Q: What does transition-state theory on ωB97M-V//r2SCAN+rVV10 give for the reaction Si(OH)(OtBu)3 → C12H27O4Si* + H* (by O-H scission, opening one of the surface's Si-O bonds; Si(OH)(OtBu)3 = tris(tert-butoxy)(hydroxy)silane) on OH-terminated amorphous SiO2 (4.1 OH nm⁻²) (1.45 nm² cell, gas at 10 Pa) (remark: r2SCAN+rVV10 missed its lab check on sticking probabilities; one patch of a glass that a learned potential made; the slab has a lower form)?
A: The Arrhenius Ea of the reaction from the adsorbed state at 250 °C is 1.22 eV, the log10 of the surface reaction rate constant relative to the adsorbed state, k in s⁻¹, T = 250 °C is 0.8, the log10(k_rev/s⁻¹) at 250 °C is 0.6 and the log10 of the forward rate per site in s⁻¹ at 250 °C, ignoring the reverse reaction is -0.6.